Simulation summary

crystal, symmetry, theory, compression modulus [GPa]
Ti4IrSe8, P-3m1, r2SCAN meta-GGA, 71